Crystal & Case & Theory & Remark & d(Si–Br) of the new bond in the product [angstrom] & d(O–H) of the new bond in the product [angstrom] \\
\hline
amorphous SiO$_{2}$ with a surface OH density of 4.1 nm⁻² & etch step (*O)3SiF + HBr(g) → (*O)2SiBrF + *OH (HBr breaking the Si-O back bond), Si site, starting coordination 1 F (1.58 Å) + 3 O (1.60, 1.61, 1.63 Å), rupture of the 1.63 Å bond, lateral cell area 1.45 nm² & r2SCAN+rVV10 & one patch of a glass that a learned potential made; one site of one small amorphous model; the reference surface relaxed to a lower form; the surface is metastable, as it has a lower form & 2.19 & 0.97 \\